Simulation summary

- monoclinic ZrO2 (P21/c), La on Zr's site next to Si on Zr's site, charge -1, C1 symmetry: r²SCAN mean distance from Si to 4 O neighbours (for the defect's Si) 1.655 Å, net spin moment 0 μB